Simulation summary

1. PtNi7 (space group P-6m2), +2.4% biaxial strain in the (0001) plane, other dimensions held: PBEsol net magnetic moment 0.61 μB per atom
2. Fe₇Nb₂ (space group Fmmm): PBEsol net magnetic moment 1.30 μB per atom
3. CoGaPtU₂ (space group Pmc2₁): PBEsol net magnetic moment 0.09 μB per atom
4. Mn₆STe₅ (space group R3), +1.6% uniaxial strain along [11-20], other dimensions held: LDA net magnetic moment 0.00 μB per atom